DFT (PBEsol) gives Sb_6 cluster adsorbed on Rh(111) (lowest flat-lying form) a shortest Sb-Sb distance within the cluster of 3.07 Å, a shortest distance to a surface Rh atom of 2.49 Å, a net Bader charge on the cluster of 2.27 e, a net Hirshfeld spin moment on the cluster of 0.0 μB and an adhesion energy against the free cluster frozen in this shape (positive if bound) of 20.80 eV.